[HSE06 on r²SCAN geometries] amorphous In-Ga oxide (In:Ga = 1:2), O atom (bonded to 1 In and 2 Ga; 3.06 Å from the defect) at interstitial H (charge +1; as a hydroxyl; nearest metals Ga at 2.2 Å, Ga at 2.4 Å, Ga at 2.7 Å, Ga at 2.7 Å and Ga at 2.8 Å) (remark: such values missed their lab check; a learned potential made the glass; includes a lasting rearrangement of the glass): oxygen-17 quadrupolar coupling C_Q = 5.43 MHz
[LAK on r²SCAN geometries] amorphous In-Ga-Zn-O (In:Ga:Zn = 3:2:1), O atom (bonded to 2 In and 1 Ga; 3.16 Å from the defect) at an O vacancy holding two H (charge +2; as one H on metal and a hydroxyl; the missing O was bonded to 2 In and 1 Ga; nearest metals In at 2.0 Å, In at 2.1 Å, Ga at 2.8 Å, Ga at 3.0 Å and Ga at 3.4 Å) (remark: such values missed their lab check; a learned potential made the glass): oxygen-17 quadrupolar coupling C_Q = 3.38 MHz